r2SCAN+rVV10 run on CuGa2AsTe2 (1 0 0) surface (space group I-4m2), terminated by CuGa2AsTe2 over CuGa2AsTe2 finished: outer atoms move out from slab middle (As) = 0.12 Å, outer atoms move out from slab middle (Te) = 0.29 Å, outer atoms move out from slab middle (Cu) = -0.46 Å
r2SCAN run on BaGaN (2 0 -1) surface (space group C2/m), terminated by a half-occupied layer of Ba over Ga finished: work function = 2.85 eV